With rev-vdW-DF2, we obtain for a single Ni atom adsorbed on free-standing monolayer 2H-WSe₂ under −2% biaxial strain (remark: not checked against measurements) a binding energy of the free neutral atom to the sheet (positive if bound) of 2.68 eV.